Computed values

trigonal RuCuCo (space group P3m1) | TM (remark: doubtful: it includes the strain energy of another functional's geometry) | ΔH_f 0.19 eV atom⁻¹
C8H24Cl2CuN4O8 (space group P-1) | PBEsol+D3(BJ) (remark: doubtful: it includes the strain energy of another functional's geometry) | ΔH_f -0.26 eV atom⁻¹
FeAu9Cu2 (space group P4/mmm) | r2SCAN (remark: doubtful: it includes the strain energy of another functional's geometry) | ΔH_f 0.03 eV atom⁻¹
monoclinic La3B2C2N2 (space group C2/m) | HSE06 (remark: doubtful: it includes the strain energy of another functional's geometry) | ΔH_f -0.85 eV atom⁻¹
orthorhombic Co4SiGe (space group Pmn21) | r2SCAN+rVV10 | ΔH_f -0.18 eV atom⁻¹
MnRh5Ga6 (space group Immm) | r2SCAN | ΔH_f -0.57 eV atom⁻¹
monoclinic In5AlP4Sb2 (space group Pm) | PET-OMAD-S (machine-learned potential) | ΔH_f -0.15 eV atom⁻¹
hexagonal Na2O (space group P63mc) | RPA@r2SCAN | ΔH_f -1.34 eV atom⁻¹; vs lab value: Na2O (Fm-3m): formation enthalpy -1.43 eV/atom (298 K)
monoclinic Pt2Cu4Al (space group C2/m) | r2SCAN (remark: doubtful: it includes the strain energy of another functional's geometry) | ΔH_f -0.32 eV atom⁻¹
orthorhombic KCd2F5 (space group Immm) | vdW-DF3-opt2 (remark: doubtful: it includes the strain energy of another functional's geometry) | ΔH_f -2.41 eV atom⁻¹
monoclinic Hf4SnS10 (space group C2/m) | PET-OMAD-S+D3(BJ) (machine-learned potential) | ΔH_f -1.47 eV atom⁻¹
A15 V3Sn | WC (remark: doubtful: it includes the strain energy of another functional's geometry) | ΔH_f -0.08 eV atom⁻¹; vs lab value: formation enthalpy -66.9 kJ/mol, or -0.173 eV/atom (cubic, 298 K)
orthorhombic Sn3Si2 (space group Imma) | SevenNet-0 (machine-learned potential) | ΔH_f 0.15 eV atom⁻¹
LiLuTe2 (space group R-3m) | r2SCAN | ΔH_f -1.46 eV atom⁻¹
trigonal AuAgCo2In2 (space group P3m1) | r2SCAN | ΔH_f 0.14 eV atom⁻¹
trigonal CuGaN2Se6 (space group P-31c) | OFR2 (remark: doubtful: it includes the strain energy of another functional's geometry) | ΔH_f 0.24 eV atom⁻¹